* Pt5AlSb [P4/mmm]: time-dependent r²SCAN main EELS peak energy (TDDFT) 24.9 eV
* Lu2GeO5 [C2/c]: an optimally tuned hybrid with spin-orbit coupling calculated band gap 6.65 eV
* Sc2RuCd [P4/mmm]: DFT-r2SCAN λep⟨(ħω)²⟩ in r²SCAN, including any correction for spin–orbit coupling 100 meV², logarithmic average phonon frequency ω_log 14.7 meV
* rhombohedral dibismuth tritelluride: DFT-r2SCAN r2SCAN electron-phonon coupling constant λ at a doping of 0.05 holes per atom 0.265, Allen–Dynes log-average phonon frequency (0.05 holes/atom, r2SCAN) 6.1 meV, anisotropic Tc at a doping of 0.05 holes per atom (r2SCAN) 0.0 K, r2SCAN-calculated critical temperature for superconductivity at a hole doping level of 0.05 per atom 0.0 K
* ScRhGe [P-62m], (20-21) facet: DFT-r2SCAN WF 4.09 eV
* SrIn2As2 [P6_3/mmc]: r²SCAN+rVV10 ΔHf -0.80 eV/atom
* RuRh2 [I4/mmm]: r²SCAN+rVV10, from the optical spectrum free-carrier plasma frequency ωp 8.53 eV
* Ag3TiTe4 [P-43m]: r²SCAN+rVV10 D_calc 5.72 g/cm^3, formation energy with respect to competing phases 82 meV per atom, cohesive energy of the solid 3.33 eV/atom, density of states at the Fermi level 1.02 per eV per atom